Calculated properties

With ωB97X-D3(BJ), we obtain for gaseous ReH⁻ (sextet, anion of: rhenium monohydride) a Re–H interatomic distance of 1.778 Å.

Calculations on gaseous ReH2 (name: rhenium dihydride) with ωB97X-D3(BJ) (remark: a ground state's spin is unsure) yield a distance between the central Re atom and a coordinating H atom of 1.759 Å and a H–Re–H valence angle of 152 °.